{"formula": "Li6WN4", "sg": "P42/nmc, tetragonal", "xc": "r2SCAN", "mean Bader charge on lithium atoms [e]": 0.86, "mean Bader charge on tungsten atoms [e]": 2.33, "mean Bader charge on nitrogen atoms [e]": -1.88}
{"formula": "Cs3AgPb4", "sg": "Pmmn", "xc": "r2SCAN", "mean Bader charge on cesium atoms [e]": 0.72, "mean Bader charge on silver atoms [e]": -0.37, "mean Bader charge on lead atoms [e]": -0.45}